{"formula": "Zr4Ti4Si3Ge", "sg": "I4mm", "xc": "PBEsol+DMFT", "largest lasting moment of a d shell in the paramagnet [μB]": 0.305, "largest instantaneous moment of a d shell [μB]": 1.659, "mass enhancement of the quasiparticles": 1.260}
{"formula": "Co2AgAl2", "sg": "#12", "xc": "PBEsol+DMFT", "largest lasting moment of a d shell in the paramagnet [μB]": 0.655, "largest instantaneous moment of a d shell [μB]": 1.527, "mass enhancement of the quasiparticles": 2.047}
{"formula": "MnFe2Si", "sg": "#225", "case": "+0.75% uniaxial strain along [001]", "xc": "PBEsol+DMFT", "largest lasting moment of a d shell in the paramagnet [μB]": 2.661, "largest instantaneous moment of a d shell [μB]": 3.007}
{"formula": "Ba2RuInO6", "sg": "#225", "case": "+1.5% biaxial strain in the (111) plane, other dimensions held", "xc": "PBEsol+DMFT", "remark": "not the ground state", "largest lasting moment of a d shell in the paramagnet [μB]": 2.385, "largest instantaneous moment of a d shell [μB]": 2.697}
{"formula": "CrB4", "sg": "#58", "xc": "PBEsol+DMFT", "largest lasting moment of a d shell in the paramagnet [μB]": 0.016, "largest instantaneous moment of a d shell [μB]": 1.770, "mass enhancement of the quasiparticles": 1.112}
{"formula": "Ba2CuS3", "sg": "Immm", "xc": "PBEsol+DMFT", "largest lasting moment of a d shell in the paramagnet [μB]": 0.034, "largest instantaneous moment of a d shell [μB]": 0.475, "mass enhancement of the quasiparticles": 1.016}
{"formula": "Sr2Li2CoO2S2", "sg": "I4/mmm", "case": "+1.5% uniaxial strain along [001], other dimensions held", "xc": "PBEsol+DMFT", "largest lasting moment of a d shell in the paramagnet [μB]": 2.803, "largest instantaneous moment of a d shell [μB]": 2.849}
{"formula": "TaRu2In", "sg": "#225", "xc": "PBEsol+DMFT", "largest lasting moment of a d shell in the paramagnet [μB]": 0.056, "largest instantaneous moment of a d shell [μB]": 1.461, "mass enhancement of the quasiparticles": 1.155}
{"formula": "MgTiO3", "sg": "R3c", "case": "on the lattice of MgSnO3", "xc": "PBEsol+DMFT", "largest lasting moment of a d shell in the paramagnet [μB]": 0.019, "largest instantaneous moment of a d shell [μB]": 1.169}
{"formula": "V2TaCrNb2C6", "sg": "#5", "xc": "PBEsol+DMFT", "remark": "not the ground state", "largest lasting moment of a d shell in the paramagnet [μB]": 0.776, "largest instantaneous moment of a d shell [μB]": 2.062, "mass enhancement of the quasiparticles": 1.408}
{"formula": "HfPt2Ni", "sg": "#123", "xc": "PBEsol+DMFT", "largest lasting moment of a d shell in the paramagnet [μB]": 0.029, "largest instantaneous moment of a d shell [μB]": 1.006, "mass enhancement of the quasiparticles": 1.164}
{"formula": "CsKPdO2", "sg": "#12", "xc": "PBEsol+DMFT", "largest lasting moment of a d shell in the paramagnet [μB]": 0.029, "largest instantaneous moment of a d shell [μB]": 0.834}
{"formula": "Ta3MoGe2C2", "sg": "#156", "xc": "PBEsol+DMFT", "largest lasting moment of a d shell in the paramagnet [μB]": 0.068, "largest instantaneous moment of a d shell [μB]": 1.738, "mass enhancement of the quasiparticles": 1.030}
{"formula": "Mo4SiCN2", "sg": "#25", "xc": "PBEsol+DMFT", "largest lasting moment of a d shell in the paramagnet [μB]": 0.086, "largest instantaneous moment of a d shell [μB]": 1.708, "mass enhancement of the quasiparticles": 1.103}
{"formula": "TiSi3C4", "sg": "P3m1", "xc": "PBEsol+DMFT", "largest lasting moment of a d shell in the paramagnet [μB]": 0.000, "largest instantaneous moment of a d shell [μB]": 1.469}
{"formula": "Cu3Co", "sg": "Pmmm", "xc": "PBEsol+DMFT", "largest lasting moment of a d shell in the paramagnet [μB]": 1.110, "largest instantaneous moment of a d shell [μB]": 1.642, "mass enhancement of the quasiparticles": 3.049}
{"formula": "SrCa2LaNi", "sg": "#123", "case": "-0.75% biaxial strain in the (100) plane", "xc": "PBEsol+DMFT", "largest lasting moment of a d shell in the paramagnet [μB]": 0.015, "largest instantaneous moment of a d shell [μB]": 0.923, "mass enhancement of the quasiparticles": 1.022}
{"formula": "fluorite-type CoSi2", "xc": "PBEsol+DMFT", "largest lasting moment of a d shell in the paramagnet [μB]": 0.000, "largest instantaneous moment of a d shell [μB]": 1.273, "mass enhancement of the quasiparticles": 1.106}
{"formula": "CoSnF6", "sg": "#148", "xc": "PBEsol+DMFT", "largest lasting moment of a d shell in the paramagnet [μB]": 2.927, "largest instantaneous moment of a d shell [μB]": 2.940}
{"formula": "Ta2Mo4CrWN4", "sg": "#107", "xc": "PBEsol+DMFT", "largest lasting moment of a d shell in the paramagnet [μB]": 2.544, "largest instantaneous moment of a d shell [μB]": 3.026}
{"formula": "FeZn2Cu", "sg": "#123", "xc": "PBEsol+DMFT", "largest lasting moment of a d shell in the paramagnet [μB]": 1.879, "largest instantaneous moment of a d shell [μB]": 2.317}
{"formula": "LaRu2GeP", "sg": "#107", "case": "+2% biaxial strain in the (001) plane, other dimensions held", "xc": "PBEsol+DMFT", "largest lasting moment of a d shell in the paramagnet [μB]": 0.055, "largest instantaneous moment of a d shell [μB]": 1.463, "mass enhancement of the quasiparticles": 1.071}
{"formula": "tetragonal perovskite SrRuO3", "sg": "#140", "case": "-0.5% biaxial strain in the (110) plane", "xc": "PBEsol+DMFT", "largest lasting moment of a d shell in the paramagnet [μB]": 1.163, "largest instantaneous moment of a d shell [μB]": 1.831, "mass enhancement of the quasiparticles": 2.489}
{"formula": "Ba2CoAuN", "sg": "#123", "xc": "PBEsol+DMFT", "largest lasting moment of a d shell in the paramagnet [μB]": 1.193, "largest instantaneous moment of a d shell [μB]": 1.845, "mass enhancement of the quasiparticles": 3.103}
{"formula": "TiAuZn4", "sg": "P6/mmm", "xc": "PBEsol+DMFT", "largest lasting moment of a d shell in the paramagnet [μB]": 0.383, "largest instantaneous moment of a d shell [μB]": 1.828, "mass enhancement of the quasiparticles": 1.260}
{"formula": "NbPt3", "sg": "#69", "xc": "PBEsol+DMFT", "largest lasting moment of a d shell in the paramagnet [μB]": 0.097, "largest instantaneous moment of a d shell [μB]": 1.707, "mass enhancement of the quasiparticles": 1.066}
{"formula": "Nb2ZnC", "sg": "#194", "case": "+1% biaxial strain in the (10-10) plane", "xc": "PBEsol+DMFT", "largest lasting moment of a d shell in the paramagnet [μB]": 0.067, "largest instantaneous moment of a d shell [μB]": 1.708, "mass enhancement of the quasiparticles": 1.089}
{"formula": "VTaP2", "sg": "#164", "xc": "PBEsol+DMFT", "largest lasting moment of a d shell in the paramagnet [μB]": 0.298, "largest instantaneous moment of a d shell [μB]": 1.894, "mass enhancement of the quasiparticles": 1.254}
{"formula": "Zr2MoAu", "sg": "#123", "case": "+1.5% shear strain between [100] and [001]", "xc": "PBEsol+DMFT", "largest lasting moment of a d shell in the paramagnet [μB]": 0.097, "largest instantaneous moment of a d shell [μB]": 1.704, "mass enhancement of the quasiparticles": 1.038}
{"formula": "MnGe", "sg": "#198", "case": "at 15 GPa", "xc": "PBEsol+DMFT", "largest lasting moment of a d shell in the paramagnet [μB]": 1.056, "largest instantaneous moment of a d shell [μB]": 2.177, "mass enhancement of the quasiparticles": 2.373}
{"formula": "Ti2GaC", "sg": "#166", "xc": "PBEsol+DMFT", "largest lasting moment of a d shell in the paramagnet [μB]": 0.000, "largest instantaneous moment of a d shell [μB]": 1.546, "mass enhancement of the quasiparticles": 1.099}
{"formula": "PdAgO2", "sg": "#47", "case": "-2% biaxial strain in the (001) plane", "xc": "PBEsol+DMFT", "largest lasting moment of a d shell in the paramagnet [μB]": 0.014, "largest instantaneous moment of a d shell [μB]": 0.870, "mass enhancement of the quasiparticles": 1.014}